| Crystal | Space group | System | Functional | Remark | Result |
|---|---|---|---|---|---|
| Ru(tmm)(CO)3 adsorbed on Ru(0001) precovered with 7.5 CO per nm² | - | 1.59 nm² cell, tmm: trimethylenemethane | RPBE//rev-vdW-DF2 | the same calculation in rev-vdW-DF2 missed its lab check on clean surfaces; an adsorbed state may be short-lived | ΔΔE_ads vs. clean surface (positive = weaker binding) 2.46 eV |
| Si | #227 | calcium interstitial at the 90° Shockley partial, Burgers vector 1/6⟨112⟩, line along ⟨110⟩, glide plane (111), core structure: glide set, with the double-period reconstruction, one defect per 15.4 Å of line | r2SCAN meta-GGA | - | d<sub>NN</sub>(Ca), bulk, q = +2 2.58 angstrom; Löwdin atomic charge on Ca in the bulk (q = +2) 1.78 e |
| pristine Mo(110) | - | surface Mo atom (bonded to 10 Mo, and to Al of the adsorbate; 0.1 Å below the adsorbate-free surface's top heavy atom) beside the adsorbed product of the step AlHMe2 → AlMe2* + H*, adsorption density 0.89 nm⁻² | RPBE ΔSCF on r2SCAN+rVV10 geometries | its lab check passed, but had no case like this; the product may have lower forms | Mo 3d5/2 core-level binding energy (CLBE, Fermi-level reference, aligned to one measured peak) 227.48 eV; Mo 3d5/2 chemical shift referenced to the substrate's own Mo 3d5/2 line -0.41 eV |
| a-InZnO (In:Zn = 5:1) | - | In atom (with a share of the trapped electrons; neighbours O at 2.10, 2.13 and 2.21 Å; nearest metal Zn at 3.01 Å; 2.43 Å from the defect) at interstitial H (charge -1; as a hydroxyl; nearest metals In at 2.4 Å, In at 2.7 Å, In at 2.8 Å, In at 2.8 Å and Zn at 3.2 Å) | r2SCAN meta-GGA | a learned potential made the glass; it may ionize in a larger cell; metals trap two of the electrons, and in HSE06 such forms are almost never as stable as charge +1; includes a lasting rearrangement of the glass | s-electron gain inside the atomic sphere vs. the same atom with no defect 0.23 |
| bare β-Si3N4(10-10) | - | Ru atom (bonded to 10 C, and to Si of the surface) of intact adsorbed RuCp2, coverage 0.76 per nm² | PBEsol ΔSCF on r2SCAN+rVV10 geometries | not checked against measurements; less sure, as electrons probably drifted into a level that the hole pulls down; less sure for a transition metal in a compound | core-level Ru 3d5/2 binding-energy shift (relative to Ru bonded to 10 C in gaseous RuCp2) 2.04 eV |
| normal C–C bond with one extra S close to the SiO<sub>2</sub>/4H-SiC interface on the polar faces (model 4) | - | at a depth of 1.1 Å in 4H-SiC, measured from interface 1 between its Si face (0001) and SiO<sub>2</sub> | r2SCAN meta-GGA | one site in one model; one charge is only metastable; the same calculation in HSE06 missed its lab check | defect level (-1/-2) above E<sub>V</sub> of 4H-SiC 3.10 eV |
| OH-terminated α-cristobalite SiO<sub>2</sub>(101) bearing 4.9 single Si–OH groups per square nanometer | - | N atom (in C2H9N2Si; bonded to 2 H and Si; accepting an H bond from O, donating an H bond to O) of the adsorbed product of the step O-SiH(NMe2)2* + NH3 → O-SiH(NH2)(NMe2)* + HNMe2 (earlier: SiH(NMe2)3 binds at O-H and loses NMe2 as HNMe2), adsorption density 0.61 nm⁻² | PBEsol ΔSCF on r2SCAN+rVV10 geometries | not checked against measurements; the product may have lower forms | ΔE<sub>B</sub>(N 1s) relative to N bound to 3 H in NH<sub>3</sub>(g) -0.69 eV |
| zinc-blende boron nitride | - | copper dopant on a boron site, charge +1, spin 3/2, about Td symmetry, nucleus: B with 4 N at 1.55 to 1.56 Å, 5.13 Å from the atom with the most spin, mean of 12 alike | HSE06 hybrid DFT | in a test radical the isotropic part was over 25% off the all-electron value | smallest-magnitude ¹¹B A-tensor principal component -0.15 MHz; principal ¹¹B hyperfine coupling constant with the second-largest absolute value -0.22 MHz; principal ¹¹B hyperfine coupling constant with the largest absolute value 0.70 MHz; core-polarization contribution to the ¹¹B isotropic hyperfine coupling constant -0.13 MHz |
| [Ce(C<sub>2</sub>H<sub>4</sub>NO<sub>2</sub>)(H<sub>2</sub>O)<sub>6</sub>]²⁺(aq) | - | dodecahedral, doublet, ligand bound by 1 O on N and 1 carbonyl O, protonated at amide N; ligand, in any protonation state: acetohydroxamate | B3LYP-D4/C-PCM with no outer waters | - | highest ν<sub>harm</sub> 3840 cm-1 |
| hydroxyl-covered monoclinic HfO<sub>2</sub>(001) with 7.6 bridged OH groups per nm² | - | band of the Hf-Cl stretch of Cl bonded to Hf (mixed with the Hf-O stretch of OH bonded to two Hf; one mode per cell) at the reacting site before the step O-H* + (O)2HfCl2* → (O)3HfCl* + HCl (earlier: HfCl4 binds at O-H and loses Cl as HCl, then the grafted group loses Cl as HCl to another O-H; one surface proton had also moved), computational cell 1.1 nm² in area | r2SCAN+rVV10 | less sure, as it couples to atoms that were held | contribution of the assigned motion to the band 57 % |
| the reaction HCOOH* → COOH* + H* on Rh(211) precovered with 1.7 (EtCp) per nm² | - | 1.78 nm² cell | rev-vdW-DF2 | this method missed its lab check on clean surfaces' barriers; any barrier to entering the layer is left out | saddle-point energy with respect to the gaseous reactant -0.83 eV |
| OH/H-terminated Si<sub>0.5</sub>Ge<sub>0.5</sub>(100) (OH on Si and H on Ge of each dimer, alternating sides along the row) | - | Si atom (in Cl5Si2; bonded to 2 Cl and Si, and to O of the surface) of the adsorbed product of the step O-H* + Si2Cl6 → O-Si(SiCl3)Cl2* + HCl (SiCl3 = trichlorosilyl), adsorption density 0.82 nm⁻² | HSE06 ΔSCF on r2SCAN+rVV10 geometries | its lab check passed, but had no case like this; one random arrangement of the alloy; the product may have lower forms | BE(Si 2p3/2) relative to E<sub>vac</sub> of the surface prior to adsorption (single-line experimental calibration) 107.45 eV; Si 2p3/2 chemical shift referenced to the substrate's own Si 2p3/2 line 3.71 eV |